Computed values

HSE06 on r²SCAN+rVV10 geometries predicts that WS2 (2H polytype, P63/mmc) containing 7.7×10²⁰ Sb atoms per cm³ on 2.08% of its S lattice sites (bulk layered host at its undoped r2SCAN+rVV10 lattice constants, regularly spaced neutral dopants, without spin-orbit effects) (remark: not checked against measurements) has a band velocity relative to the undoped band's (corrected for the array's band folding, at the Fermi surface) of 0.89, a spectral weight kept by the unfolded band (at the Fermi surface) of 77 %, a share of the band on Sb (at the Fermi surface) of 7.4 % and a share of the band on the replaced atom before doping (at the Fermi surface) of 0.7 %.
TASK on r²SCAN geometries predicts that Si-doped GaAlAs2 (P-4m2, 3.12% of Ga sites substituted, 3.4×10²⁰ cm⁻³) (neutral dopants arranged periodically in an ordered alloy, fixed undoped r2SCAN cell, without spin-orbit interaction) (remark: not checked against measurements; the band is ill-defined at some k-points) has a band velocity relative to the undoped band's (corrected for the array's band folding, at the Fermi surface) of 0.98, a spectral weight kept by the unfolded band (at the Fermi surface) of 78 %, a share of the band on Si (at the Fermi surface) of 8.4 % and a share of the band on the replaced atom before doping (at the Fermi surface) of 1.6 %.
LAK on r²SCAN geometries predicts that C-doped Si3Ge (P-4m2, 1.56% of Ge sites substituted, 1.9×10²⁰ cm⁻³) (neutral dopants arranged periodically in an ordered alloy, fixed undoped r2SCAN cell, without spin-orbit interaction) (remark: not checked against measurements) has a band velocity relative to the undoped band's (corrected for the array's band folding, conduction band, at the level that one electron per dopant would reach) of 0.99, a spectral weight kept by the unfolded band (conduction band, at the level that one electron per dopant would reach) of 98 %, a share of the band on C (conduction band, at the level that one electron per dopant would reach) of 0.6 % and a share of the band on the replaced atom before doping (conduction band, at the level that one electron per dopant would reach) of 0.6 %.
TASK on r²SCAN geometries predicts that hexagonal InN (P63mc) in which Ge substitutes for 1.39% of the In (dopant concentration 4.5×10²⁰ cm⁻³) (neutral dopants in a periodic supercell, undoped r2SCAN lattice parameters, without SOC) (remark: not checked against measurements) has a band velocity relative to the undoped band's (corrected for the array's band folding, at the Fermi surface) of 1, a spectral weight kept by the unfolded band (at the Fermi surface) of 98 %, a share of the band on Ge (at the Fermi surface) of 0.6 % and a share of the band on the replaced atom before doping (at the Fermi surface) of 0.5 %.
LAK on r²SCAN+rVV10 geometries gives R3m γ-InSe with 2% Cd_In (Cd concentration 3.4×10²⁰ cm⁻³) (bulk layered crystal, periodic neutral dopants, site beside 3 Se and 1 In (upper half of its layer, along z), undoped r2SCAN+rVV10 lattice, site symmetry 3m, no SOC) (remark: not checked against measurements; another form is close in energy, and other methods may prefer it) a band velocity relative to the undoped band's (corrected for the array's band folding, at the Fermi surface) of 0.98, a spectral weight kept by the unfolded band (at the Fermi surface) of 88 %, a share of the band on Cd (at the Fermi surface) of 2.7 % and a share of the band on the replaced atom before doping (at the Fermi surface) of 0.6 %.
TASK on r²SCAN geometries predicts that Fd-3m diamond containing 1.4×10²¹ cm⁻³ of substitutional Ge (0.781% of all C sites) (neutral dopants in a periodic supercell, undoped r2SCAN lattice parameters, without SOC) (remark: not checked against measurements) has a band velocity relative to the undoped band's (corrected for the array's band folding, conduction band, at the level that one electron per dopant would reach) of 1, a spectral weight kept by the unfolded band (conduction band, at the level that one electron per dopant would reach) of 94 %, a share of the band on Ge (conduction band, at the level that one electron per dopant would reach) of 1.2 % and a share of the band on the replaced atom before doping (conduction band, at the level that one electron per dopant would reach) of 0.8 %.
TASK on r²SCAN geometries gives heavily doped InSb (F-43m) with 1.56% substitution of In by Cd ([Cd] = 2.3×10²⁰ cm⁻³) (neutral dopants in a periodic supercell, lattice constants fixed at the undoped r2SCAN+rVV10 values, without SOC) (remark: not checked against measurements) a band velocity relative to the undoped band's (corrected for the array's band folding, at the Fermi surface) of 0.98, a spectral weight kept by the unfolded band (at the Fermi surface) of 96 %, a share of the band on Cd (at the Fermi surface) of 0.9 % and a share of the band on the replaced atom before doping (at the Fermi surface) of 0.3 %.
LAK on r²SCAN geometries predicts that ZnO (P63mc) with Bi on 1.39% of the Zn sites (5.9×10²⁰ cm⁻³) (periodic array of neutral dopants, at the undoped r2SCAN lattice, no spin-orbit coupling) (remark: not checked against measurements) has a band velocity relative to the undoped band's (corrected for the array's band folding, at the Fermi surface) of 0.94, a spectral weight kept by the unfolded band (at the Fermi surface) of 91 %, a share of the band on Bi (at the Fermi surface) of 1.8 % and a share of the band on the replaced atom before doping (at the Fermi surface) of 0.7 %.
r2SCAN meta-GGA gives bulk BAs (F-43m) in which O substitutes for 3.12% of the As (N_O = 1.1×10²¹ cm⁻³) (non-SOC calculation, ordered array of charge-neutral dopants, local symmetry C_2v, undoped lattice constants from r2SCAN) (remark: not checked against measurements; another form is close in energy, and other methods may prefer it) a band velocity relative to the undoped band's (corrected for the array's band folding, conduction band, at the level that one electron per dopant would reach) of 0.93, a spectral weight kept by the unfolded band (conduction band, at the level that one electron per dopant would reach) of 73 %, a share of the band on O (conduction band, at the level that one electron per dopant would reach) of 0.9 % and a share of the band on the replaced atom before doping (conduction band, at the level that one electron per dopant would reach) of 1.7 %.
TASK on r²SCAN geometries gives In:MgZnO2 (Pmc2₁) at [In] = 6.6×10²⁰ cm⁻³, i.e. 3.12% of the Mg sites (neutral dopants arranged periodically in an ordered alloy, fixed undoped r2SCAN cell, without spin-orbit interaction) (remark: not checked against measurements; the mass is rough, as the band is strongly mixed) a band velocity relative to the undoped band's (corrected for the array's band folding, at the Fermi surface) of 0.89.
TASK on r²SCAN geometries predicts that InGaZnO4 (R3m) with As on 11.1% of the In sites (1.4×10²¹ cm⁻³) (crystal with Ga and Zn in separate layers, periodic array of neutral dopants, at the undoped r2SCAN lattice, site symmetry m, no spin-orbit coupling) (remark: not checked against measurements; another form is close in energy, and other methods may prefer it) has a band velocity relative to the undoped band's (corrected for the array's band folding, conduction band, at the level that one electron per dopant would reach) of 0.94, a spectral weight kept by the unfolded band (conduction band, at the level that one electron per dopant would reach) of 89 %, a share of the band on As (conduction band, at the level that one electron per dopant would reach) of 1.8 % and a share of the band on the replaced atom before doping (conduction band, at the level that one electron per dopant would reach) of 2.8 %.
r2SCAN meta-GGA gives silicon (space group Fd-3m) substitutionally doped with beryllium to 3.9×10²⁰ atoms/cm³ (0.781 atomic percent) (neutral dopants in a periodic supercell, undoped r2SCAN lattice parameters, without SOC) (remark: not checked against measurements; the mass is rough, as the band is strongly mixed) a band velocity relative to the undoped band's (corrected for the array's band folding, at the Fermi surface) of 0.93.
TASK on r²SCAN geometries gives heavily doped ZnTe (F-43m) with 1.56% substitution of Te by Br ([Br] = 2.8×10²⁰ cm⁻³) (neutral dopants in a periodic supercell, lattice constants fixed at the undoped r2SCAN+rVV10 values, without SOC) (remark: not checked against measurements) a band velocity relative to the undoped band's (corrected for the array's band folding, at the Fermi surface) of 0.99, a spectral weight kept by the unfolded band (at the Fermi surface) of 97 %, a share of the band on Br (at the Fermi surface) of 1.1 % and a share of the band on the replaced atom before doping (at the Fermi surface) of 0.7 %.
HSE06 on r²SCAN geometries predicts that InGaZnO4 (space group R3m) doped with 1.4×10²¹ cm⁻³ Pb on 11.1% of the Zn sites (crystalline, separate Ga and Zn layers, periodic dopants (q = 0), undoped r2SCAN cell, w/o SOC) (remark: not checked against measurements) has a band velocity relative to the undoped band's (corrected for the array's band folding, conduction band, at the level that one electron per dopant would reach) of 0.91, a spectral weight kept by the unfolded band (conduction band, at the level that one electron per dopant would reach) of 84 %, a share of the band on Pb (conduction band, at the level that one electron per dopant would reach) of 3.0 % and a share of the band on the replaced atom before doping (conduction band, at the level that one electron per dopant would reach) of 0.9 %.
LAK on r²SCAN geometries gives InSb (F-43m) with O on 3.12% of the Sb sites (4.5×10²⁰ cm⁻³) (periodic array of neutral dopants, at the undoped r2SCAN+rVV10 lattice, no spin-orbit coupling) (remark: not checked against measurements; its carriers are neither clearly free nor bound) a band velocity relative to the undoped band's (corrected for the array's band folding, conduction band, at the level that one electron per dopant would reach) of 0.79, a spectral weight kept by the unfolded band (conduction band, at the level that one electron per dopant would reach) of 64 %, a share of the band on O (conduction band, at the level that one electron per dopant would reach) of 1.4 % and a share of the band on the replaced atom before doping (conduction band, at the level that one electron per dopant would reach) of 1.5 %.
TASK on r²SCAN geometries predicts that Sb_Mg-doped MgZnO2 (Pmc21) at 12.5% site fraction, 2.6×10²¹ Sb/cm³ (ordered (non-random) alloy, ordered array of neutral dopants, undoped-host r2SCAN cell, site point group Cs, SOC off) (remark: not checked against measurements; the host is distorted throughout the cell; another form is close in energy, and other methods may prefer it) has a band velocity relative to the undoped band's (corrected for the array's band folding, conduction band, at the level that one electron per dopant would reach) of 0.53, a spectral weight kept by the unfolded band (conduction band, at the level that one electron per dopant would reach) of 64 %, a share of the band on Sb (conduction band, at the level that one electron per dopant would reach) of 24 % and a share of the band on the replaced atom before doping (conduction band, at the level that one electron per dopant would reach) of 0.8 %.
LAK on r²SCAN geometries gives heavily doped ZnTe (F-43m) with 1.56% substitution of Te by As ([As] = 2.8×10²⁰ cm⁻³) (neutral dopants in a periodic supercell, lattice constants fixed at the undoped r2SCAN+rVV10 values, without SOC) (remark: not checked against measurements) a band velocity relative to the undoped band's (corrected for the array's band folding, at the Fermi surface) of 0.96, a spectral weight kept by the unfolded band (at the Fermi surface) of 92 %, a share of the band on As (at the Fermi surface) of 3.7 % and a share of the band on the replaced atom before doping (at the Fermi surface) of 1.3 %.
TASK on r²SCAN geometries predicts that AlAs (F-43m) with Be on 6.25% of the Al sites (1.4×10²¹ cm⁻³) (periodic array of neutral dopants, at the undoped r2SCAN lattice, no spin-orbit coupling) (remark: not checked against measurements) has a band velocity relative to the undoped band's (corrected for the array's band folding, at the Fermi surface) of 1.01, a spectral weight kept by the unfolded band (at the Fermi surface) of 92 %, a share of the band on Be (at the Fermi surface) of 2.0 % and a share of the band on the replaced atom before doping (at the Fermi surface) of 1.0 %.
LAK on r²SCAN geometries predicts that heavily doped GaAs (F-43m) with 1.56% substitution of As by P ([P] = 3.4×10²⁰ cm⁻³) (neutral dopants in a periodic supercell, undoped r2SCAN lattice parameters, without SOC) (remark: not checked against measurements) has a band velocity relative to the undoped band's (corrected for the array's band folding, conduction band, at the level that one electron per dopant would reach) of 1, a spectral weight kept by the unfolded band (conduction band, at the level that one electron per dopant would reach) of 100 %, a share of the band on P (conduction band, at the level that one electron per dopant would reach) of 0.9 % and a share of the band on the replaced atom before doping (conduction band, at the level that one electron per dopant would reach) of 0.6 %.
LAK on r²SCAN geometries gives heavily doped InSb (F-43m) with 1.56% substitution of In by Ge ([Ge] = 2.3×10²⁰ cm⁻³) (neutral dopants in a periodic supercell, lattice constants fixed at the undoped r2SCAN+rVV10 values, without SOC) (remark: not checked against measurements; its carriers are neither clearly free nor bound) a band velocity relative to the undoped band's (corrected for the array's band folding, conduction band, at the level that one electron per dopant would reach) of 0.98, a spectral weight kept by the unfolded band (conduction band, at the level that one electron per dopant would reach) of 90 %, a share of the band on Ge (conduction band, at the level that one electron per dopant would reach) of 1.7 % and a share of the band on the replaced atom before doping (conduction band, at the level that one electron per dopant would reach) of 0.8 %.
r2SCAN meta-GGA gives cubic SrTiO3 (Pm-3m) with Nb on 12.5% of the Ti sites (2.1×10²¹ cm⁻³) (periodic array of neutral dopants, at the undoped r2SCAN lattice, no spin-orbit coupling) (remark: not checked against measurements; forms that distort the whole host were lower) a band velocity relative to the undoped band's (corrected for the array's band folding, at the Fermi surface) of 1.05, a spectral weight kept by the unfolded band (at the Fermi surface) of 97 %, a share of the band on Nb (at the Fermi surface) of 10 % and a share of the band on the replaced atom before doping (at the Fermi surface) of 12 %.
r2SCAN meta-GGA gives bulk InAs (F-43m) in which Sb substitutes for 6.25% of the As (N_Sb = 1.1×10²¹ cm⁻³) (neutral dopants in a periodic supercell, lattice constants fixed at the undoped r2SCAN+rVV10 values, without SOC) (remark: not checked against measurements) a band velocity relative to the undoped band's (corrected for the array's band folding, conduction band, at the level that one electron per dopant would reach) of 1, a spectral weight kept by the unfolded band (conduction band, at the level that one electron per dopant would reach) of 96 %, a share of the band on Sb (conduction band, at the level that one electron per dopant would reach) of 2.6 % and a share of the band on the replaced atom before doping (conduction band, at the level that one electron per dopant would reach) of 2.8 %.
HSE06 on r²SCAN geometries gives BAs (F-43m) with Si on 1.56% of the As sites (5.7×10²⁰ cm⁻³) (periodic array of neutral dopants, at the undoped r2SCAN lattice, no spin-orbit coupling) (remark: not checked against measurements) a band velocity relative to the undoped band's (corrected for the array's band folding, at the Fermi surface) of 0.99, a spectral weight kept by the unfolded band (at the Fermi surface) of 96 %, a share of the band on Si (at the Fermi surface) of 1.9 % and a share of the band on the replaced atom before doping (at the Fermi surface) of 0.9 %.